DFT results

Task: estimate the OFR2 result for Mo2Al3 (I4/mmm, tetragonal) ((001) plane strained biaxially by +1.2%).
Answer: DOS within ~0.2 eV of EF 0.497 states/eV per atom, energy relative to the unstrained structure 2.865 meV atom⁻¹ and average in-plane stress (tensile positive) 2.605 GPa